We ran HSE06 on the O self-interstitial in monoclinic hafnia and found that its total magnetic moment in charge state +2 is 0 Bohr magnetons, its total magnetic moment in charge state +1 is 1 Bohr magnetons, its total magnetic moment in charge state 0 is 0 Bohr magnetons and its total magnetic moment in charge state -2 is 0 Bohr magnetons.